First-principles data

monoclinic Zn₃Cd₂MgTe₆ [Pm, no. 6], Ga-on-Zn substitution (Ga_Zn) (site 3 of 3), 1 of 12 replaced by r2SCAN+D4 -> calculated widest gap in the density of states around EF 0.944 eV, calculated energy of the lowest unoccupied state relative to the highest occupied state 0.000 eV
chalcopyrite CdSiP₂, Ti-on-Cd substitution (Ti_Cd), 1 of 10 replaced by r2SCANh -> calculated widest gap in the density of states around EF 1.280 eV, calculated energy of the lowest unoccupied state relative to the highest occupied state 1.280 eV, total spin moment ms of the cell 2 Bohr magnetons, largest atomic spin magnetic moment 1.425 Bohr magnetons [observed: undoped CdSiP2 (chalcopyrite, I-42d): band gap = 2.2 eV (0 K)]
monoclinic Zn₂GeSiN₄ [Pm, no. 6], neutral missing Zn atom (v_Zn) (4-fold site), simulation box of 32 atoms by optB88-vdW -> calculated widest gap in the density of states around EF 1.208 eV, calculated energy of the lowest unoccupied state relative to the highest occupied state 0.086 eV
hexagonal Ag₂CO₃ [P6̄, no. 174], B-on-C substitution (B_C) (site 1 of 3), 1 of 6 replaced by HSE06 (remark: doubtful) -> calculated widest gap in the density of states around EF 1.299 eV, total spin moment ms of the cell 1 Bohr magnetons [observed: undoped Ag2CO3 (monoclinic, P21/m): band gap = 2.5 eV]
monoclinic NbZrO₄ [C2/m, no. 12], neutral Zr antisite on the Nb site (Zr_Nb), simulation box of 36 atoms by HSE06 -> calculated widest gap in the density of states around EF 3.046 eV, calculated energy of the lowest unoccupied state relative to the highest occupied state 0.000 eV
WO3 [P4/nmm], Se substituting for W, 1 in 8 by HSE06 -> calculated widest gap in the density of states around EF 2.605 eV, calculated energy of the lowest unoccupied state relative to the highest occupied state 2.605 eV [observed: undoped WO3 (phase not stated): band gap = 2.7 eV (indirect, approximate)]
rhombohedral SnZn₂GeO₆ [R3, no. 146] by PBEsol -> calculated widest gap in the density of states around EF 1.428 eV, calculated energy of the lowest unoccupied state relative to the highest occupied state 1.428 eV
tetragonal Al₄P₂AsSb [I4̄, no. 82], neutral As antisite on the Sb site (As_Sb), simulation box of 40 atoms by PBEsol0 -> calculated widest gap in the density of states around EF 2.472 eV, calculated energy of the lowest unoccupied state relative to the highest occupied state 2.472 eV
palmierite-type Nb₂Ba₃O₈, Bi-on-Nb substitution (Bi_Nb), 1 of 4 replaced by BLYP -> calculated widest gap in the density of states around EF 2.386 eV, calculated energy of the lowest unoccupied state relative to the highest occupied state 2.386 eV
Zn7S4Se3 [Cm] by RS-DDH+SOC -> calculated widest gap in the density of states around EF 2.751 eV, calculated energy of the lowest unoccupied state relative to the highest occupied state 2.751 eV
monoclinic ZnSrB₂O₅ [C2, no. 5], neutral Ar in an interstitial position (Arᵢ), simulation box of 27 atoms by HSE06 -> calculated widest gap in the density of states around EF 5.526 eV, calculated energy of the lowest unoccupied state relative to the highest occupied state 5.526 eV
rhombohedral BeCsBr₃ [R3m, no. 160], neutral Cu in an interstitial position (Cuᵢ), simulation box of 35 atoms by RS-DDH -> calculated widest gap in the density of states around EF 2.924 eV, calculated energy of the lowest unoccupied state relative to the highest occupied state 2.845 eV, total spin moment ms of the cell 1 Bohr magnetons, largest atomic spin magnetic moment 0.173 Bohr magnetons
triclinic SnY₂Te₄ [P1̄, no. 2], Pb-on-Sn substitution (Pb_Sn), 1 of 5 replaced by HSE06 -> calculated widest gap in the density of states around EF 0.947 eV, calculated energy of the lowest unoccupied state relative to the highest occupied state 0.947 eV
Ba3Ti2PbO9 [P-3m1] by r2SCAN -> calculated widest gap in the density of states around EF 2.362 eV, calculated energy of the lowest unoccupied state relative to the highest occupied state 2.362 eV
AgP₂VS₆, Zn-on-P substitution (Zn_P) in a sheet, 1 of 4 replaced by HSE06 (remark: not the ground state) -> calculated widest gap in the density of states around EF 0.710 eV, calculated energy of the lowest unoccupied state relative to the highest occupied state 0.710 eV, total spin moment ms of the cell 3 Bohr magnetons, largest atomic spin magnetic moment 1.837 Bohr magnetons
Cs2Li2ThSe4 [C2/m], neutral Se vacancy (3-fold site), 27-atom cell by DD-r2SCANH -> calculated widest gap in the density of states around EF 2.087 eV, calculated energy of the lowest unoccupied state relative to the highest occupied state 1.180 eV, total spin moment ms of the cell 0.000 Bohr magnetons, largest atomic spin magnetic moment 0.063 Bohr magnetons